- TaSiC$_{2}$ in #156, neutral V$_{\mathrm{Si}}$ (site 3 of 3), 36-atom supercell, referenced to the pure elements: DFT-PBE (remark: doubtful: it includes the strain energy of another functional's geometry) energy of formation 4.6 eV
- VGe3 in Pm-3n, neutral Ge vacancy, 32-atom cell, Ge-rich: PET-OMat-S (machine-learned potential) energy of formation -0.2 eV
- Pt$_{4}$SSe$_{3}$Te$_{4}$ in #156, neutral Se$_{\mathrm{Pt}}$ (site 1 of 4), 36-atom supercell, referenced to the pure elements: PBE+D3(BJ) energy of formation 1.5 eV
- CaPbMo$_{2}$O$_{8}$ in #82, neutral Ca$_{\mathrm{Mo}}$ (site 2 of 2), 24-atom supercell, referenced to the pure elements: r2SCAN+rVV10 (remark: doubtful: it includes the strain energy of another functional's geometry) energy of formation 4.5 eV
- FeCoB$_{2}$ in #31, neutral V$_{\mathrm{Fe}}$, 32-atom supercell, referenced to the pure elements: DFT-PBEsol energy of formation 1.8 eV
- Ge$_{3}$Si in #156, neutral V$_{\mathrm{Ge}}$ (site 5 of 6), germanium-rich, 32 atoms/cell: DFT (LDA) (remark: doubtful) energy of formation 2.4 eV
- β-germanium nitride in #176, neutral Ge$_{\mathrm{i}}$, germanium-rich, 28 atoms/cell: DFT-PBEsol (remark: doubtful: it includes the strain energy of another functional's geometry) energy of formation 4.2 eV
- tetragonal tungsten disilicide, neutral V$_{\mathrm{Si}}$, silicon-rich, 27 atoms/cell: DFT-PBE (remark: doubtful: it includes the strain energy of another functional's geometry) energy of formation 2.3 eV
- CdSnTe2 in P2/m, neutral Sn-on-Te antisite (site 4 of 4), 24-atom cell, from the pure elements: PET-OMat-S (machine-learned potential) energy of formation 1.2 eV
- GaAl$_{2}$As$_{2}$Sb in #156, neutral V$_{\mathrm{Ga}}$, 24-atom supercell, referenced to the pure elements: PET-OMat-S (machine-learned potential) energy of formation 2.8 eV
- Cd2SeTe in R3m, neutral Cd-on-Te antisite, 28-atom cell, from the pure elements: SevenNet-l3i5 (machine-learned potential) energy of formation 2.0 eV
- Zr$_{3}$CN in #161, neutral V$_{\mathrm{Zr}}$, 30-atom supercell, referenced to the pure elements: SevenNet-0 (machine-learned potential) energy of formation 3.7 eV
- lithium indium telluride (LiInTe$_{2}$) in #156, neutral In$_{\mathrm{Te}}$ (next to 3 In and 1 Li), 36-atom supercell, referenced to the pure elements: optB88-vdW (remark: doubtful: it includes the strain energy of another functional's geometry) energy of formation 1.7 eV
- In$_{8}$Se$_{5}$S$_{3}$ in #6, neutral V$_{\mathrm{S}}$ (site 3 of 3), 32-atom supercell, referenced to the pure elements: PBE+D3(BJ) energy of formation 2.5 eV
- delta-molybdenum mononitride in #186, neutral N$_{\mathrm{i}}$, nitrogen-rich, 32 atoms/cell: DFT-PBE energy of formation 6.9 eV
- magnesium oxide (MgO), neutral O$_{\mathrm{i}}$, magnesium-rich, 54 atoms/cell: r2SCAN+rVV10 energy of formation 8.8 eV
- InGa$_{3}$N$_{4}$ in #156, neutral V$_{\mathrm{N}}$ (site 2 of 4), 32-atom supercell, referenced to the pure elements: DFT-r2SCAN energy of formation 3.9 eV
- Fe6Co3PdNi2 in Cmmm, neutral Ni-on-Fe antisite (next to 4 Co, 4 Fe and 4 Ni), 24-atom cell, from the pure elements: MACE-MPA-0 (machine-learned potential) energy of formation -0.1 eV
- GeSi2 in P-3m1, neutral Ge vacancy, under +1% of biaxial strain in the (0001) plane ({111} on the underlying cubic axes), 24-atom cell, Si-rich: DFT-PBE (remark: doubtful: it includes the strain energy of another functional's geometry) energy of formation 3.0 eV
- antiferrodistortive strontium titanate, neutral V$_{\mathrm{Ti}}$, 40-atom supercell, referenced to the pure elements: PET-OMat-S (machine-learned potential) energy of formation 14.4 eV
- rock-salt rubidium fluoride in #225, neutral V$_{\mathrm{F}}$, rubidium-rich, 32 atoms/cell: PET-OMat-S (machine-learned potential) energy of formation 0.5 eV
- TaMoSe$_{4}$ in #187, neutral Ta$_{\mathrm{i}}$, 24-atom supercell, referenced to the pure elements: DFT (LDA) (remark: doubtful: it includes the strain energy of another functional's geometry) energy of formation 1.1 eV
- Si7Ge6Sn in Cm, neutral Si vacancy (site 7 of 7), 42-atom cell, from the pure elements: DFT-PBE energy of formation 2.4 eV
- molybdenum tetraboride (MoB$_{4}$) in #71, neutral V$_{\mathrm{Mo}}$, boron-rich, 40 atoms/cell: PET-OMat-S (machine-learned potential) energy of formation 3.3 eV
- GaAlPSb in Pmm2, neutral P-on-Ga antisite, 32-atom cell, from the pure elements: DFT-PBEsol energy of formation 1.6 eV
- MgZn$_{2}$O$_{3}$ in #1, neutral V$_{\mathrm{Zn}}$ (site 1 of 4), 24-atom supercell, referenced to the pure elements: MACE-MPA-0 (machine-learned potential) energy of formation 4.8 eV
- LiCu$_{3}$O$_{2}$ in #166, neutral O$_{\mathrm{i}}$, 24-atom supercell, referenced to the pure elements: DFT-PBEsol energy of formation -0.2 eV
- GaAlO3 in Cm, neutral O vacancy (next to 1 Al and 3 Ga), 30-atom cell, from the pure elements: MACE-MPA-0 (machine-learned potential) energy of formation 5.5 eV
- InGaNAs in #156, neutral V$_{\mathrm{N}}$, 36-atom supercell, referenced to the pure elements: DFT (LDA) (remark: doubtful: it includes the strain energy of another functional's geometry) energy of formation 1.6 eV
- AlInGa2S6 in R3, neutral In interstitial, 30-atom cell, from the pure elements: DFT-r2SCAN (remark: doubtful: it includes the strain energy of another functional's geometry) energy of formation 2.9 eV
- InGaZnO4 in R3m, neutral O vacancy (next to 1 Ga and 3 In), 28-atom cell, from the pure elements: SevenNet-0+D3(BJ) (machine-learned potential) energy of formation 4.8 eV
- beta-molybdenum diboride in #166, neutral N$_{\mathrm{i}}$, molybdenum-rich, 24 atoms/cell: SevenNet-l3i5 (machine-learned potential) energy of formation 1.9 eV